Calculations on Li3Ba2TaN4 (C2/c) with r²SCAN yield a magnitude of the Ta quadrupole coupling constant of 275 MHz and a Ta NQR frequency ν_NQR (highest line) of 55.7 MHz.

With r²SCAN, we obtain for Ba2ZnGe (P2_1/m) a 450 nm reflectance of 46 %, a 550 nm reflectance of 39 %, a 633 nm reflectance of 42 % and a 650 nm reflectance of 42 %.